{"compound": "reaction Al(C2H5)2(EtCp)* → Al(C2H5)2* + (EtCp)* on Al/Ir-terminated IrAl(110)", "method": "RPBE//rev-vdW-DF2", "remark": "an adsorbate's ring lies on the surface, and has nearly left its metal", "activation energy from the adsorbed reactant [eV]": 0.67}